First-principles data

Calculations on the V<sub>Al</sub> defect in indium aluminum arsenide In<sub>2</sub>AlAs<sub>3</sub> [I-4m2, no. 119] with r²SCAN+rVV10 with HSE06 band edges yield a number of unpaired electrons per defect of charge +1 of 0.00, a number of unpaired electrons per defect of charge -2 of 1 and a number of unpaired electrons per defect of charge -3 of 0.00.
With hybrid DFT (HSE06), we obtain for the (011) surface of lead titanium oxide PbTi<sub>2</sub>O<sub>5</sub> [Pmmn, no. 59] (outermost layer O, subsurface Pb, from the bulk band edges) an IP of 6.38 eV.